Calculated properties

[PET-OMat-S (machine-learned potential)] Hf3ZrC2N2 (No. 12), -2.4% biaxial strain in the (001) plane: ΔE vs. the undeformed cell = 24.44 meV per atom, average in-plane stress (σxx + σyy)/2 (tensile > 0) = -13.86 GPa
[LDA] MgSnO2 (No. 129): CBM effective mass = 0.58 m0